DFT results

With r2SCAN+rVV10, we obtain for potassium gallium tin sulfide (KGaSnS₄) in P-1 a calculated direct band gap with SOC of 2.56 eV. Experiment gives KGaSnS4 (cubic, Pa-3) a band gap of 2.1 eV. With r2SCAN+rVV10, we obtain for strontium lanthanum gold selenide (SrLaAuSe₃) in Cmcm a calculated direct band gap with SOC of 1.53 eV.